Computed values

formula	space group	case	method	strain normal to the (11-20) plane [%]
alpha-cesium antimony chloride	P321	-2.25% (11-20) biaxial strain	DFT (PBE)	2.697
LiNiO6Cl	P312	+1% (11-20) biaxial strain	DFT (PBE)	-0.373
Ti6ZnSn	P-6m2	-1% biaxial strain in the (11-20) plane	DFT (PBEsol)	0.991
silica	P6222	+1.5% (11-20) biaxial strain	DFT (PBE)	-1.536